{"formula": "cubic quadruple perovskite CaMn7O12", "xc": "DFT (r2SCAN)", "density [g/cm³]": 5.14, "energy above competing phases [meV/atom]": -10, "cohesive energy [eV/atom]": 5.17, "states at Fermi level [per eV per atom]": 0.13}
{"formula": "rhombohedral NaScTi2O6", "sg": "R3", "xc": "DFT (r2SCAN)", "formation energy [eV per atom]": -3.27}